a-Al₂O₃ slab with 7.2 surface OH per nm², Mo(CO)6 adsorbed on a full inhibitor layer of 1-octanethiol (bound by OctSH + OH* → C8H17S* + H2O; 4.5 per nm²), lateral cell area: 1.11 nm²
functional: transition-state theory on ωB97M-V//r2SCAN+rVV10
remark: not checked against measurements; one patch of a glass that a learned potential made; the slab has a lower form; with estimated vibrations
log10 k_des (k_des in s⁻¹) for desorption of the intact molecule at 150 °C: 11.5
log10 k_des (k_des in s⁻¹) for desorption of the intact molecule at 250 °C: 12.5
log10 k_des (k_des in s⁻¹) for desorption of the intact molecule at 350 °C: 13.1

clean copper (111) surface, trimethylaluminium adsorbed on a full inhibitor layer of butanethiol (bound by BuSH → C4H9S* + ½ H2; 6.1 per nm²), lateral cell area: 1.48 nm²
functional: transition-state theory on optB88-vdW//r2SCAN+rVV10
remark: not checked against measurements; with estimated vibrations
log10 k_des (k_des in s⁻¹) for desorption of the intact molecule at 150 °C: 11.7
log10 k_des (k_des in s⁻¹) for desorption of the intact molecule at 250 °C: 12.5
log10 k_des (k_des in s⁻¹) for desorption of the intact molecule at 350 °C: 13.0

bare Ru(0001), tetrakis(dimethylamido)hafnium adsorbed on a full inhibitor layer of benzotriazole (bound by benzotriazole → C6H5N3*; 1.9 per nm²), 1.57 nm² cell
functional: transition-state theory on rev-vdW-DF2//r2SCAN+rVV10
remark: not checked against measurements; with estimated vibrations
log10 k_des (k_des in s⁻¹) for desorption of the intact molecule at 150 °C: 10.9

methyl-functionalized amorphous SiO₂ (model of SiOCH) with 2.8 Si-CH₃/nm² and 1.4 OH/nm², tricarbonyl(trimethylenemethane)ruthenium adsorbed on a full inhibitor layer of methanesulfonic acid (bound by MeSO3H + OH* → CH3SO3* + H2O; 0.7 per nm²), lateral cell area: 1.45 nm²
functional: transition-state theory on optB88-vdW//r2SCAN+rVV10
remark: not checked against measurements; one patch of a glass that a learned potential made; the slab may have a lower form; with estimated vibrations
log10 k_des (k_des in s⁻¹) for desorption of the intact molecule at 150 °C: 11.2
log10 k_des (k_des in s⁻¹) for desorption of the intact molecule at 250 °C: 12.4

clean molybdenum (110) surface, tetrakis(dimethylamido)molybdenum adsorbed on a full inhibitor layer of acetylacetone (enol) (bound by Hacac → C5H7O2* + ½ H2; 3.3 per nm²), lateral cell area: 1.54 nm²
functional: transition-state theory on rev-vdW-DF2//r2SCAN+rVV10
remark: not checked against measurements; with estimated vibrations
log10 k_des (k_des in s⁻¹) for desorption of the intact molecule at 150 °C: 12.6

clean TiN (100) facet, tetrakis(dimethylamido)hafnium adsorbed on a full inhibitor layer of butylphosphonic acid (bound by BuPO3H2 → PC4H10O3* + ½ H2; 5.6 per nm²), lateral cell area: 1.78 nm²
functional: transition-state theory on optB88-vdW//r2SCAN+rVV10
remark: not checked against measurements; its electronic state is in doubt; with estimated vibrations
log10 k_des (k_des in s⁻¹) for desorption of the intact molecule at 150 °C: 11.6

amorphous Si3N4 with 4.3 NH2 and 4.3 NH per nm², tricarbonyl(trimethylenemethane)ruthenium adsorbed on a full inhibitor layer of benzenethiol (bound by PhSH + NH2* → C6H5S* + NH3; 3.4 per nm²), 1.16 nm² cell
functional: transition-state theory on HSE06-D3(BJ)//r2SCAN+rVV10
remark: not checked against measurements; one patch of a glass that a learned potential made; the slab has a lower form; with estimated vibrations
log10 k_des (k_des in s⁻¹) for desorption of the intact molecule at 150 °C: 12.7

a-HfO₂ slab with 6.7 surface OH per nm², MoO2Cl2 adsorbed on a full inhibitor layer of aniline (bound by aniline + OH* → C6H6N* + H2O; 4.2 per nm²), lateral cell area: 1.19 nm²
functional: transition-state theory on HSE06-D3(BJ)//r2SCAN+rVV10
remark: not checked against measurements; one patch of a glass that a learned potential made; with estimated vibrations
log10 k_des (k_des in s⁻¹) for desorption of the intact molecule at 250 °C: 12.2

clean tungsten (110) surface, (cyclopentadienyl)tris(dimethylamido)hafnium adsorbed on a full inhibitor layer of isopropanol (bound by iPrOH → C3H7O* + ½ H2; 4.0 per nm²), lateral cell area: 1.48 nm²
functional: transition-state theory on rev-vdW-DF2//r2SCAN+rVV10
remark: not checked against measurements; with estimated vibrations
log10 k_des (k_des in s⁻¹) for desorption of the intact molecule at 150 °C: 12.5

Si₀.₅Ge₀.₅(100)(2×1) at 1 ML H coverage (one H on each dimer atom), GeH4 adsorbed, lateral cell area: 1.22 nm²
functional: transition-state theory on r2SCAN+rVV10
remark: not checked against measurements; one random arrangement of the alloy
log10 k_des (k_des in s⁻¹) for desorption of the intact molecule at 150 °C: 12.8

silicon (100) surface, 2×1 dimer reconstruction, with one hydrogen atom on each dimer atom, tricarbonyl(cycloheptatriene)molybdenum adsorbed, lateral cell area: 1.18 nm²
functional: transition-state theory on r2SCAN+rVV10
remark: not checked against measurements
log10 k_des (k_des in s⁻¹) for desorption of the intact molecule at 150 °C: 12.4

clean platinum (111) surface, tricarbonyl(trimethylenemethane)ruthenium adsorbed on a full inhibitor layer of butanethiol (bound by BuSH → C4H9S* + ½ H2; 5.4 per nm²), lateral cell area: 1.67 nm²
functional: transition-state theory on optB88-vdW//r2SCAN+rVV10
remark: not checked against measurements; with estimated vibrations
log10 k_des (k_des in s⁻¹) for desorption of the intact molecule at 150 °C: 12.4

monoclinic ZrO₂(1̄11), hydroxylated (4.5 bridging OH per nm²), MoO2Cl2 adsorbed on a full inhibitor layer of butylphosphonic acid (bound by BuPO3H2 + OH* → PC4H10O3* + H2O; 4.5 per nm²), less one molecule per cell,, lateral cell area: 1.33 nm²
functional: transition-state theory on optB88-vdW//r2SCAN+rVV10
remark: not checked against measurements; the reference layer relaxed to a lower form; with estimated vibrations
log10 k_des (k_des in s⁻¹) for desorption of the intact molecule at 250 °C: 12.0